When the point defect Ag_Au in intermetallic AuGaAl (I-4m2, #119) (under +4.5% of biaxial strain in the (001) plane, 25% Ag) is calculated with DFT (PBEsol), the density of states within about 0.4 eV of the Fermi level is 0.317 states/eV per atom.
We ran SCAN on In substituting for Cd (next to 6 Se) in Cd3SSe2 (P-3m1) (1 in 12) and found that its density of states within about 0.4 eV of the Fermi level is 0.069 states/eV per atom.
When the point defect Zr_Ti in intermetallic TiCoAgAl (P4mm, #99) (under -3.6% of biaxial strain in the (001) plane, 1 in 8) is calculated with DFT (PBEsol), the density of states within about 0.4 eV of the Fermi level is 0.747 states/eV per atom.
We ran DFT (PBEsol) on Zr2Ti2CN3 (R3m, #160) and found that its density of states within about 0.4 eV of the Fermi level is 0.329 states/eV per atom.
When YCd2Si2 (yttrium cadmium silicide) (P-3m1, #164) is calculated with DFT (PBE), the density of states within about 0.4 eV of the Fermi level is 0.354 states/eV per atom.
We ran DFT (PBEsol) on the point defect V_Ti⁰ in intermetallic TiNbRu4Al2 (R-3m, #166) (32-atom cell) and found that its density of states within about 0.4 eV of the Fermi level is 0.597 states/eV per atom.
We ran GFN1-xTB (tight binding) on Si8Ge6SnC (Cm, #8) and found that its density of states within about 0.4 eV of the Fermi level is 0.347 states/eV per atom and its energy of mixing from Si4Ge3Sn and Si4Ge3C in the Pm structure is -17.66 meV/atom.
We ran GFN1-xTB (tight binding) on TiMoS4 (titanium molybdenum sulfide) (P-6m2, #187) (remark: doubtful: it relaxed to a cell whose proportions differ from the given one's by over 8%) and found that its density of states within about 0.4 eV of the Fermi level is 0.405 states/eV per atom.
We ran DFT (PBE) on a neutral N vacancy in ε-Ti2N (P42/mnm) (24-atom cell) and found that its density of states within about 0.4 eV of the Fermi level is 0.640 states/eV per atom.
When Ag substituting for Pt (site 3 of 4) in Pt4SiGe3 (Pm) (6.25% Ag) is calculated with r2SCAN meta-GGA, the density of states within about 0.4 eV of the Fermi level is 0.277 states/eV per atom.
When the point defect V_Cr⁰ in HfZrCrN3 (hafnium zirconium chromium nitride) (P3m1, #156) (24-atom cell) is calculated with DFT (PBE), the density of states within about 0.4 eV of the Fermi level is 0.278 states/eV per atom, the spin polarisation near the Fermi level is -20.31 %, the net spin moment of the cell is 5.071 μB and the largest spin moment on one atom is 1.923 μB.
We ran AM05 on a neutral Cu-on-Sb antisite (4-fold site) in LaCuSb2 (P4/nmm) (32-atom cell) and found that its density of states within about 0.4 eV of the Fermi level is 0.321 states/eV per atom.
We ran DFT (PBE) on Zr2Ir (I4/mcm) and found that its density of states within about 0.4 eV of the Fermi level is 1.102 states/eV per atom.
We ran DFT (PBEsol) on WSiC2 (P3m1, #156) and found that its density of states within about 0.4 eV of the Fermi level is 0.338 states/eV per atom.
When the point defect Te_P in BaPtP (barium platinum phosphide) (P213, #198) (1 in 8) is calculated with r2SCAN+rVV10, the density of states within about 0.4 eV of the Fermi level is 0.389 states/eV per atom.
When a neutral S vacancy (site 1 of 4) in Mo3SnS8 (P-6m2) (36-atom cell) is calculated with r2SCAN+D3(BJ), the density of states within about 0.4 eV of the Fermi level is 0.124 states/eV per atom.
When the point defect Cl_S (next to 3 Mo) in MoVS4 (molybdenum vanadium sulfide) (P-6m2, #187) (1 in 16) is calculated with DFT-LDA, the density of states within about 0.4 eV of the Fermi level is 0.430 states/eV per atom, the net spin moment of the cell is 0.001 μB and the largest spin moment on one atom is 0.000 μB.
We ran DFT (PBEsol) on GeSi7 (R3) and found that its density of states within about 0.4 eV of the Fermi level is 0.136 states/eV per atom.
When Si3GeSn2 (P3m1, #156) is calculated with DFT (PBE), the density of states within about 0.4 eV of the Fermi level is 0.049 states/eV per atom.
We ran DFT (PBE) on the point defect Al_Zr⁰ (15-fold site) in Zr3AlN (zirconium aluminum nitride) (Cmcm, #63) (30-atom cell) and found that its density of states within about 0.4 eV of the Fermi level is 0.600 states/eV per atom.
We ran DFT-LDA on intermetallic Co2Cu (P-3m1, #164) and found that its density of states within about 0.4 eV of the Fermi level is 1.007 states/eV per atom, its spin polarisation near the Fermi level is -42.86 % and its largest spin moment on one atom is 1.542 μB.
We ran PBE+D3(BJ) on the point defect V_S⁰ (site 1 of 4) in NbMo3S8 (niobium molybdenum sulfide) (P-6m2, #187) (36-atom cell) and found that its density of states within about 0.4 eV of the Fermi level is 0.235 states/eV per atom.
We ran PBE+rVV10L on Ti3InO6 (titanium indium oxide) (R3, #146) and found that its density of states within about 0.4 eV of the Fermi level is 0.561 states/eV per atom, its spin polarisation near the Fermi level is 65.37 % and its largest spin moment on one atom is 0.909 μB.
We ran RPBE on the point defect Pb_Ti in titanium monoxide (P63/mmc, #194) (1 in 18) and found that its density of states within about 0.4 eV of the Fermi level is 0.464 states/eV per atom.